DFT results

We ran DFT-LDA on a Ge substitutional on P (GeP) (site 1 of 4) in Cu4SnP10 in R3m, #160 (substituted fraction x = 1/20) and found that its theoretical gap between filled and empty levels is 0.000 eV.
When a Se substitutional on N (SeN) (site 6 of 6) in In2GaAl3N6 in P3m1, #156 (dopant: Se, 16.7%) is calculated with HSEsol, the theoretical gap between filled and empty levels is 0.000 eV.
When substitutional Se (SeTe) in trigonal Te in P3221, #154 (substituted fraction x = 1/27) is calculated with mBJ, the theoretical gap between filled and empty levels is 0.112 eV.
We ran GGA-PBEsol on As substituting for Se in Cd2HgSeTe2 in P3m1 (1 in 4) and found that its theoretical gap between filled and empty levels is 0.000 eV.
We ran PBE0@PBE on cubic Na3SbSe4 and found that its theoretical gap between filled and empty levels is 2.525 eV.
When a neutral Fe vacancy in rhombohedral FeF3 in R-3c (32-atom cell) is calculated with HSE03 (remark: not the ground state; doubtful), the theoretical gap between filled and empty levels is 2.009 eV, the net spin moment of the cell is 32 μB and the largest spin moment on one atom is 4.402 μB.
When a neutral single vacancy (VGe) in hexagonal-diamond Ge in P63/mmc, #194 (supercell size: 36 atoms) is calculated with GFN1-xTB (tight binding), the theoretical gap between filled and empty levels is 0.000 eV.
We ran WC on a Si substitutional on Al (SiAl) in InAlGa2Sb4 in Pmm2, #25 (substituted fraction x = 1/4) and found that its theoretical gap between filled and empty levels is 0.000 eV.